Simulation summary

1. orthorhombic In2PtCu3Ce4 (#38): r2SCAN density 8.756 g/cm³, mean distance to the nearest neighbour 2.807 Å, lattice constant a 3.776 Å, lattice constant b 10.86 Å, lattice constant c 10.88 Å, mean distance from Pt to its 9 nearest neighbours 2.953 Å
2. BiSbGe2O7 (C2): HSE06 density 6.133 g/cm³, mean distance to the nearest neighbour 1.828 Å, lattice constant a 7.227 Å, lattice constant b 9.185 Å, lattice constant c 4.861 Å, β of the conventional cell 99.34 °